DFT results

Slack's formula on r2SCAN's elastic constants gives Li₂B₃O₄N [Cmc2₁, no. 36] a κ_L (Slack, 300 K) of 20.3 W/m·K.

Slack's formula on optB86b-vdW's elastic constants predicts that Be₂PdBr₆ [C2/m, no. 12] has a κ_L (Slack, 300 K) of 0.4 W/m·K.

Slack's formula on r2SCAN's elastic constants predicts that Rb₂PbCl₆ [Fm3̄m, no. 225] has a κ_L (Slack, 300 K) of 0.6 W/m·K.

Slack's formula on r2SCAN's elastic constants gives MnAl₂O₅ [Cmcm, no. 63] a κ_L (Slack, 300 K) of 21.5 W/m·K.

Slack's formula on r2SCAN's elastic constants predicts that SrZr(BO3)2 [R-3c] has a κ_L (Slack, 300 K) of 2.0 W/m·K.